[vdW-DF2] Ba2O5Y2 (C2/m, monoclinic): electron effective mass = 0.73 m₀
[SevenNet-0 (machine-learned potential)] SrCuCl4 (I4/mcm) (remark: without LO-TO splitting): maximum zone-center phonon frequency (no LO-TO splitting) = 257 1/cm
[GGA-PBEsol] CuW (Pmma, orthorhombic), on the lattice of WIr: nearest-neighbor distance averaged over all atoms = 2.665 angstrom, average distance from the Cu site to its 12 nearest neighbors = 2.748 angstrom
[EAM (force field)] FePdTa3 (Cmme, orthorhombic) (remark: without LO-TO splitting): maximum zone-center phonon frequency (no LO-TO splitting) = 206 1/cm
[GGA-PBEsol] beta-brass (CuZn): incompressibility = 135 GPa [experiment: bulk modulus 116.2 GPa (298 K, adiabatic)]
[PET-OMat-S (machine-learned potential)] As2Ba3Sb (P-62m, hexagonal), -2.4% biaxial strain in the (10-10) plane: V/N = 38.6 Å³ per atom
[TM] ordered Zr2Zn0.5Cd0.5 (P4/nmm, tetragonal): density of states within about 0.4 eV of the Fermi energy = 0.944 states/eV per atom
[PET-OMat-S (machine-learned potential)] Nb5P (Cmmm, orthorhombic) (remark: without LO-TO splitting): maximum zone-center phonon frequency (no LO-TO splitting) = 267 1/cm
[MS1] GaNi4SnTi2 (P4/mmm, tetragonal): formation energy from the elements = -0.39 eV per atom
[r²SCAN] MgSe4W (P2/c, monoclinic): V/N = 23.7 Å³ per atom
[r²SCAN] Zr2Ti2BiSb (I4mm): incompressibility = 116 GPa
[HSE06] PbSSeZn (P63mc, hexagonal) (remark: doubtful: two programs disagree under PBEsol): computed band-gap energy = 1.57 eV
[SevenNet-l3i5 (machine-learned potential)] Ag2AsF5O (Imm2, orthorhombic): formation energy from the elements = -1.51 eV per atom
[MACE-MPA-0 (machine-learned potential)] Co2ErZr (Amm2, orthorhombic): GH = 30.49 GPa, modulus of elasticity (Hill average) = 82.96 GPa, total-energy difference E − E_P4/mmm = 23.47 meV/atom, Poisson's ratio from the Hill-averaged bulk and shear moduli = 0.361, longitudinal acoustic velocity (polycrystalline average) = 3.999 km/s, transverse elastic wave velocity in the polycrystal = 1.867 km/s
[HSE06] Rb2SiAsP (Ima2): computed Eg (direct) = 2.329 eV, hole effective mass (harmonic mean over directions) = 0.838 m₀
[GGA-PBEsol] AuO2Rb5Se (P4/mmm, tetragonal): formation energy from the elements = -1.05 eV per atom